With DFT-PBEsol, we obtain for the band of the symmetric stretch of H bonded to B and Ge (one mode per cell) at the reacting site after the step B2H6(g) → BH3* + BH3(g) (at two bonded surface atoms (bare Ge and bare Ge)) on otherwise H-covered Ge(110) (1.4 nm² cell) (remark: the product may have lower forms) a harmonic normal-mode frequency of 1761 cm⁻¹.
Calculations on gaseous NbCl5(PMe3) (name: pentachloro(trimethylphosphine)niobium) with binary-encounter-Bethe (BEB) theory on G0W0 levels//ωB97X-D3(BJ) (remark: not checked against measurements) yield a maximum total EI cross section of 35.7 Å² and an energy of the electron-impact ionisation cross-section maximum of 68 eV.
Calculations on Al(C2H5)Cl2* → Al(C2H5)Cl* + Cl* on Al/Cu-terminated η2-CuAl(001) (axes b < c < a) with RPBE//rev-vdW-DF2 (remark: this method puts whole depositions too far uphill) yield a ΔE of reaction with adsorbates at infinite separation of 0.18 eV.
Calculations on the reaction 1/2 H2(g) → H(surface) on initially bare 4H-SiC(11-20), after adsorbing 1.9 H per nm² (1.07 nm² cell) with r2SCAN+rVV10 (remark: this method missed its lab check on metals) yield a ΔE_r averaged over coverage from 0 to this value of -1.27 eV.
Calculations on a Ga DB (N_3 back-bonds) with added F, Si3N4 on polar GaN, near-interface (Ga-face GaN(0001)/Si3N4, interface no. 1, 0.6 Å on the GaN side) with hybrid DFT (HSE06) (remark: one site in one model; the site was built around H, so may be tight; a lower structure may be missing; the passivant also bonds to other atoms; not checked against measurements) yield an energy gained by moving F from an interstitial site 4.9 Å into GaN to the bound site, E_F at the gap centre of GaN of 4.81 eV.
Calculations on the ligand transfer F* + AlCl(CH3)2 → Cl* + AlF(CH3)2, which hands Cl to a top Zn atom (originally bonded to 5 F; already with 1 Cl in place of as many F) on ZnF2(110) (A = 1.65 nm² per surface cell) with ωB97M-V//r2SCAN+rVV10 (remark: r2SCAN+rVV10 missed its lab check on barriers; a higher saddle may lie on the way; a lower path may exist; other bonds change too) yield an energy barrier from the start of the reaction path of 0.35 eV, an E_TS − E_separated reactants of -1.74 eV and a reverse activation energy from the adsorbed products of 0.03 eV.
Calculations on C on O's site next to interstitial Li in monoclinic HfO2 [P21/c] (charge 0, spin 1/2, on the O site with 4 Hf at a mean 2.20 Å, about C1 symmetry, nucleus: O with 4 Hf at 2.16 to 2.28 Å, 2.64 Å from the atom with the most spin) with r2SCAN on HSE06 geometries (remark: the sign means little, as η is near 1) yield a ¹⁷O NQCC of 0.35 MHz.
With DFT (r2SCAN), we obtain for a Ga atom (bonded to 5 O; 3.69 Å from the defect) at interstitial H (charge -1; as H on metal; nearest metals Zn at 1.7 Å, Zn at 1.7 Å, Zn at 2.6 Å, Ga at 2.7 Å and Zn at 2.7 Å) in a-Ga-Zn-O (cation ratio Ga:Zn = 1:2) (remark: such values missed their lab check; a learned potential made the glass; usually not the lowest form at this charge) a C_Q(⁷¹Ga) of -23.4 MHz and a quadrupolar asymmetry parameter η_Q of 0.45.
Calculations on gaseous Sn(O)Me (name: methyloxotin) with binary-encounter-Bethe (BEB) theory on G0W0 levels//ωB97X-D3(BJ) (remark: this method missed its lab check) yield a maximum total EI cross section of 9.18 Å².
Calculations on a Zn atom (bonded to 4 O; 2.38 Å from the defect) at interstitial H (charge +1; as a hydroxyl; nearest metals Zn at 2.3 Å, Zn at 2.4 Å, Zn at 2.5 Å, Zn at 2.5 Å and Zn at 2.8 Å) in amorphous In-Zn oxide (In:Zn = 1:5) with DFT (r2SCAN) (remark: not checked against measurements; a learned potential made the glass; without the cell's charged background, about 0.2 eV higher per unit of positive charge; with the core hole its sign may differ) yield an initial-state chemical shift of the Zn 1s binding energy from its mean in the defect-free film of 0.28 eV and an initial-state Zn 1s core-level shift (CLS) from the same atom's binding energy in the pristine structure of 0.17 eV.
Calculations on Ga on Zn's site next to a vacancy of Zn in wurtzite ZnO [P63mc] (net spin 1 μB at charge 0 and 0 μB at charge -1) with hybrid DFT (HSE06) (remark: such barriers missed their lab check, and real ones can be far lower) yield a classical electron capture barrier at charge 0 from the configuration coordinate diagram of 0.17 eV, an activation barrier for capture of an electron at charge 0, Marcus model of 0.38 eV and a Marcus barrier for valence-band hole capture by the -1 charge state of 0.00 eV.
Calculations on K_Mo in rhombohedral MoS2 with hybrid DFT (HSE06) yield a no-phonon line energy for hole trapping by the defect in charge state -2 of 0.69 eV, a relaxation energy for hole capture in charge state -2 of 0.05 eV, a PL peak position for radiative hole capture by the -2 charge state of 0.64 eV and a FWHM at 300 K of the luminescence from hole capture by a centre of charge -2 of 0.11 eV.
Calculations on Cd on Al's site in InAl3P4 [P-43m] (an ordered alloy) with DD-RSH-CAM yield a distance between Cd and its nearest neighbor P in the +1 charge state of 2.56 angstrom, an off-center displacement of Cd (charge state +1) of 0.02 angstrom, a distance between Cd and its nearest neighbor P in the 0 charge state of 2.52 angstrom, an off-center displacement of Cd (charge state 0) of 0.07 angstrom, a distance between Cd and its nearest neighbor P in the -1 charge state of 2.54 angstrom and an off-center displacement of Cd (charge state -1) of 0.01 angstrom.
Calculations on interstitial F in NbN [P-6m2] (most stable site, F next to 3 Nb and 6 N) with DFT (r2SCAN) yield a smallest ħω of the three localized F modes in a rigid host lattice of 37 meV, a F LVM energy (middle of 3 modes, fixed host) of 93 meV and a vibrational quantum hν of F in a rigid host (stiffest of three modes) of 93 meV.
With DFT (r2SCAN), we obtain for Bi at the coincidence interface of Mo(110) with N-terminated TiN(111) (substituting on the most open Mo site, one solute atom per 0.98 nm², matched at 14:13 surface cells, rotated by 0.8°, TiN strained by 0.2% and -2.7%) (remark: not checked against measurements; an idealized interface, with no sites tried inside the TiN) a dopant or impurity segregation energy, bulk Mo substitutional site as zero (negative if trapped) of -0.57 eV.
Calculations on H at a subsurface interstitial site of the Al-terminated γ-phase TiAl(110) surface (indices of the four-atom cell, 1.5 H atoms/nm², most stable site 2.15 to 5 Å deep) with rev-vdW-DF2 yield a largest shift in a host atom's position of 0.07 angstrom and a lattice distortion energy of the host of 0.04 eV.
Calculations on a single Mg adatom at a B step (with a triangular microfacet) of Mg(0001) with transition-state theory on PBEsol with r2SCAN+rVV10's prefactor (remark: the same calculation in r2SCAN+rVV10 missed its lab check on barriers) yield a hopping rate per path for step descent at 25 °C of 1.3e+10 s⁻¹ and a hopping rate per path for step descent at 100 °C of 3.5e+10 s⁻¹.
Calculations on Sc_Al in B3 AlAs (net charge 0 e) with DFT (r2SCAN) yield a mean Bader charge on 4 As atoms at 2.6 Å from the defect centre of -1.91 e, a mean Bader charge on 11 Al atoms at 4.1 Å from the defect centre of 1.99 e and a mean Bader charge on 4 As atoms at 4.7 Å from the defect centre of -1.99 e.
Calculations on SiH2Cl on Si-terminated TaSi2(10-12) with 11.8 preadsorbed Si atoms per nm² (lateral cell area: 1.53 nm²) with optB88-vdW//rev-vdW-DF2 (remark: the same calculation in rev-vdW-DF2 missed its lab check on clean surfaces) yield a ΔE_f (vs. SiH4(g), HCl(g), H2(g)) of -1.73 eV and an adsorption energy relative to that on the clean surface (positive = destabilized) of -0.15 eV.
With r2SCAN on HSE06 geometries, we obtain for Zn_Mg in rock salt MgO (charge +1, spin 1/2, about D2h symmetry, nucleus: Mg with 6 O at 2.06 to 2.23 Å, 2.23 Å from the atom with the most spin, mean of 2 alike) a ²⁵Mg quadrupolar coupling constant C_Q of 4.90 MHz and a local spin population from Voronoi analysis of 0.003 electrons.
With optB86b-vdW on r2SCAN geometries, we obtain for Cd migration by the vacancy mechanism in ScAl [Pm-3m] (on Sc's site, paired with a vacancy of Sc) (remark: not checked against measurements) a vacancy–solute binding energy, positive for attraction of 0.09 eV.
With HSE06 ΔSCF on r2SCAN+rVV10 geometries, we obtain for an O atom (in C12H10Co2O6; bonded to C; 4.1 Å above the adsorbate-free surface's top heavy atom) of reacted dicobalt hexacarbonyl tert-butylacetylene (rearranged) on AlN(10-10) (clean surface) (0.59 nm⁻² coverage) (remark: its lab check passed, but had no case like this; other products may be lower; less sure, as electrons probably drifted into a level that the hole pulls down) an O 1s binding energy (referenced to the vacuum level of the adsorbate-free surface, calibrated to one measured line) of 539.20 eV.
Calculations on an N atom (bonded to 2 Si at 1.70 to 1.73 Å and 1 Ga at 1.86 Å; 2.9 Å from the defect's centre; 1.1 Å into the amorphous Si3N4 from the interface at the metal face (0001) of Al0.25Ga0.75N) at an N dangling bond (backed by two Si and one Al) with Se in place of the N (charge 0; 1.4 Å into the amorphous Si3N4 from the interface at the metal face (0001) of Al0.25Ga0.75N) in a stack of Al0.25Ga0.75N/Si3N4 heterostructure formed on the polar surfaces of Al0.25Ga0.75N with PBEsol ΔSCF on HSE06 geometries (remark: atoms' shifts narrowly missed their lab check; one small model of the interface; includes this model's interface dipole) yield a N 1s core-level shift (CLS) from the mean binding energy inside the Al0.25Ga0.75N in the absence of the defect of -0.60 eV, an initial-state term of the N 1s XPS chemical shift, measured from the mean peak position within the Al0.25Ga0.75N layer of the defect-free model of -1.03 eV and a N 1s final-state shift vs. the average peak position in the interior of the pristine Al0.25Ga0.75N of 0.43 eV.
With r2SCAN with a full core hole, we obtain for an O atom (neighbours Ga at 2.00 Å (which has 5 O), In at 2.11 Å (4 O), Zn at 2.14 Å (4 O), In at 2.26 Å (5 O); 2.76 Å from the defect) at an O vacancy (charge +2; the missing O was bonded to 2 In, 1 Ga and 1 Zn; nearest metals Ga at 2.0 Å, Zn at 2.0 Å, In at 2.2 Å, In at 2.7 Å and In at 2.8 Å) in reduced-density amorphous InGaZnO4 (ρ = 5.53 g cm⁻³) (spectrum broadened by 1 eV, photon energies calibrated using the experimental ZnO peak) (remark: not checked against measurements; a learned potential made the glass) an O K-edge XAS peak cross-section (1st of 5 peaks) of 0.82 Mb, an O K-edge absorption cross section at the 2nd of 5 peaks of 0.88 Mb, a σ_peak (O K-edge XAS, peak 3 of 5) of 0.79 Mb, an O K-edge XAS intensity at the top of peak 4 of 5 (as a cross section) of 0.72 Mb and an O K-edge XAS intensity at the top of peak 5 of 5 (as a cross section) of 0.46 Mb.
Calculations on interstitial oxygen close to the interface of o-Hf0.5Zr0.5O2(100) with amorphous SiO2 (0.4 Å into the orthorhombic Hf0.5Zr0.5O2 from interface 2, bonded to 1 Hf + 1 Si + 1 Zr at charge +2, bonded to 1 Hf + 1 Si + 1 Zr at charge -2) with DFT (r2SCAN) (remark: one site in one model; a metastable level in HSE06; the defect moves or rebonds away from this site; the same calculation in HSE06 missed its lab check) yield a (0/-1) charge transition level above the VBM of orthorhombic Hf0.5Zr0.5O2 of 2.37 eV and a (-1/-2) charge transition level above the VBM of orthorhombic Hf0.5Zr0.5O2 of 0.88 eV.
With r2SCAN+rVV10, we obtain for one HF molecule in borosilicate glass (BSG) with 4 B atoms per 15 Si atoms (Si30B8O72 cell) (remark: not checked against measurements; the glass is a bond-switching model; in some cells one of the path's saddles is unconfirmed, so the barrier may be too low) a median E_a for permeation (highest transition state on the easiest route through the glass vs. the free gas, n = 5 cells) of -0.03 eV, a permeation barrier height ΔE‡ + ΔZPE (highest point of the easiest path through the glass minus the free gas, median of 5 cells) of 0.06 eV, a median percolation barrier for diffusion through 5 glass cells, each measured from its deepest site of 0.62 eV and a diffusion barrier height ΔE‡ + ΔZPE (highest point of the easiest path through the glass minus the lowest site, median of 5 cells) of 0.62 eV.
With ωB97M-V//r2SCAN+rVV10, we obtain for the etch reaction 1/2 La2O3(s) + 3 HCl(g) + 2 CO(g) → LaCl3(CO)2(g) + 1.5 H2O(g) of La2O3(s) [P-3m1] (remark: only r2SCAN+rVV10 has a lab check's verdict; the last uptake includes an O atom's return to its site) a net reaction energy per atom removed of -0.23 eV.
Calculations on a (100)-cut slab of θ-Al2O3 (C2/m) with 6 cationic layers and vacuum on both sides (N-substituted ending, 1 replacements of 3 O by 2 N per face per 33 Å² cell, 2×1, hkl relative to a 11.8 Å × 2.9 Å × 5.6 Å cell) with r2SCAN+rVV10 (remark: the same calculation in HSE06 missed its lab check; the k-mesh can miss a band edge) yield an ionization energy (IE) from the bulk VBM to the mean vacuum level of the two faces of 8.74 eV.
Calculations on a vacancy on the Ge site near the interface of HfO2/SiO2 on Si0.75Ge0.25(001) pseudomorphic to Si (1.7 Å into Si0.75Ge0.25 from interface 4, lower (001) face of Si0.75Ge0.25 against SiO2, site bonded to 4 Si) with hybrid DFT (HSE06) (remark: one site in one model; one charge is only metastable; the defect moves or rebonds away from this site; includes a wider rearrangement of the stack; this method missed its lab check; includes rebonding) yield a vertical trap level above E_V of Si0.75Ge0.25, charge state -2 → -1 of 0.52 eV, a structural relaxation energy after vertical charging, q = -2 to q = -1 of 0.68 eV and a mass-weighted displacement ΔQ between charge states -1 and -2 of 10.9 amu^½ Å.
With PBEsol on r2SCAN geometries, we obtain for Rh_i in amorphous Ta3N5 (net charge +3, mean of the cells) (remark: not checked against measurements; a learned potential made the glass; charge or spin leaves the guest in some cells; a lower path may be missing) an overall barrier to travel 10 Å from the most stable position of 2.47 eV.
With G0W0@ωB97X-D3(BJ)//ωB97X-D3(BJ), we obtain for gaseous ZnMe(tBu) (name: (tert-butyl)(methyl)zinc) a binding energy of occupied level 1 counted down from the HOMO, degenerate levels counted once of 8.5 eV.
Calculations on a Σ9 (221)[1-10] symmetric tilt grain boundary in face-centred cubic Au with Sn replacing Au at the boundary (tin at an areal density of one atom per 0.51 nm² of interface, tensile loading normal to the interface at 0 K, no transverse strain allowed, 76-site bicrystal with a minimum width of 5.8 Å and interfaces 13 Å apart) with DFT (r2SCAN) (remark: not checked against measurements; usually a few % past an instability) yield a σ_ideal (peak normal tensile stress) of 8.1 GPa.